Calculations on NbTa3O10 (P1) (+3% strain along [100], no Poisson relaxation) with r2SCAN meta-GGA yield a computed VBM–CBM gap of 3.34 eV.

Calculations on C6H6In2F2O4 (P-1) with AK13 (remark: doubtful) yield a hole eff. mass (directional harmonic avg.) of 4.899 m₀.

Calculations on AuTi4C2As (P-6m2) (under uniaxial strain of +1.5% in the [11-20] direction) with r2SCAN meta-GGA yield a lattice constant a of 3.135 Å, a cell parameter along the c axis of 12.73 Å, a volumetric mass density of 7.395 g cm⁻³, a mean distance to the closest neighbouring atom of 2.281 Å, a minimum first-shell distance around C of 2.130 Å and a first-shell C bond distance (max.) of 2.165 Å.

Calculations on NiHf8 (I4/mmm) with r2SCAN meta-GGA yield a DOS near EF (about ±0.2 eV) of 1.414 states/eV per atom.

With GGA-PBEsol, we obtain for YGe2 (I41/amd) (biaxial ε∥ = -2%, (001) plane) a DOS near EF (about ±0.2 eV) of 0.355 states/eV per atom, a strain energy per atom of 8.833 meV/atom and a mean biaxial stress (tension positive) of -3.390 GPa.

Calculations on RhCs2Cl2Br4 (I4/mmm) with v2-sregTM yield a DOS near EF (about ±0.2 eV) of 0.870 states/eV per atom, a spin polarization near EF of -68.98 % and a maximum site-projected spin moment of 0.456 μB.

Calculations on Cd4Hg2S2Te3Se (Cm) with Stillinger-Weber (force field) (remark: without LO-TO splitting) yield an ω_max(Γ) of 344 cm⁻¹.

With v2-sregTM, we obtain for L12 Fe3Pt (Pm-3m) (remark: doubtful: the cells may differ in a second way, such as a distortion that only some of them made, so their differences needn't come from the stated change) a DOS near EF (about ±0.2 eV) of 1.087 states/eV per atom.

Calculations on Ru2Hf2SiGe3 (Amm2) with mBEEF yield a DOS near EF (about ±0.2 eV) of 0.291 states/eV per atom.

With GGA-PBEsol, we obtain for KNaPH (P3m1) (+1.5% uniaxial strain along [11-20]) a V/N of 22.4 Å^3/atom.

Calculations on TeSe (P1) with HSE06+D3 yield a computed VBM–CBM gap of 1.38 eV. In experiments on Se0.5Te0.5 (alloy, P3121), the optical gap is 0.75 eV (approximate, nominal composition, optical absorption).

Calculations on Ruddlesden-Popper barium orthostannate (under uniaxial strain of +2% in the [110] direction) with TASK yield an optical transition energy (median) of 10.53 eV.

Calculations on AlCuAgPt (Pmmm) with GGA-PBEsol yield a V/N of 14.2 Å^3/atom.

With DFT-LDA, we obtain for Ni2NbTi3 (P4/mmm) a computed VBM–CBM gap of 0.00 eV.

Calculations on Pb3HgTe4 (C2/c) (P1 order with 42% unlike pairs) with GGA-PBEsol yield a computed VBM–CBM gap of 0.00 eV.

Calculations on V2Zr2S7Se (Cm) with MACE-MPA-0 (machine-learned potential) yield a formation energy per atom of -1.09 eV atom⁻¹.